DFT results

formula, space group, system, method, Seebeck coefficient α for a doping density of 1e+18/cm³ at 900 K [μV/K], Seebeck coefficient α for a doping density of 1e+19/cm³ at 900 K [μV/K], Seebeck coefficient α for a doping density of 1e+20/cm³ at 900 K [μV/K], Seebeck coefficient α for a doping density of 1e+21/cm³ at 900 K [μV/K]
InScLa₂O₆, "P2₁/c, no. 14", CB electrons, HSE06 + spin-orbit coupling, -665, -468, -279, -123